Computed values

A Ga atom (bonded to 5 O; to 4 O without the defect; 2.38 Å from the defect) at interstitial H (charge -1; as a hydroxyl; nearest metals Ga at 2.4 Å, In at 2.8 Å, In at 2.8 Å, Ga at 2.9 Å and Zn at 2.9 Å) in reduced-density amorphous InGaZnO4 (ρ = 5.53 g cm⁻³) was studied in r2SCAN meta-GGA (remark: not checked against measurements; a learned potential made the glass; it may ionize in a larger cell; metals trap two of the electrons, and in HSE06 such forms are almost never as stable as charge +1; includes a lasting rearrangement of the glass; without the cell's charged background, about 0.2 eV higher per unit of positive charge; with the core hole its sign may differ), where its initial-state gallium 1s core-electron binding energy minus its mean value in the film without defects equals -0.15 eV and its initial-state gallium 1s core-electron binding energy minus that of the same atom without the defect equals -0.30 eV.